Calculations on Sr4Fe3F14 [P-62m] with PBE+U yield a maximum atom-resolved spin moment of 3.770 μ_B.
With DFT-r2SCAN, we obtain for Cs2BaV4O12 [P4/mmm] a maximum atom-resolved spin moment of 0.000 μ_B.
Calculations on Ru8RhNi7As8 [Fm-3m] with DFT-PBE yield a maximum atom-resolved spin moment of 0.340 μ_B.
Calculations on BaNb5O16V [Amm2, #38] with PBE+U yield a maximum atom-resolved spin moment of 0.000 μ_B.
With DFT-r2SCAN, we obtain for Ba3CrNb2O9 [P-3m1, #164] a maximum atom-resolved spin moment of 2.650 μ_B.
With PBE+U, we obtain for GeLa2Mn2O9 [C2/m, #12] a maximum atom-resolved spin moment of 3.140 μ_B.
Calculations on Cr4S3Se3 [R3] (-0.8% uniaxial strain along [0001]) with DFT-PBE yield a maximum atom-resolved spin moment of 3.168 μ_B.
With DFT-PBE, we obtain for BaNiP [P213, #198] a maximum atom-resolved spin moment of 0.000 μ_B.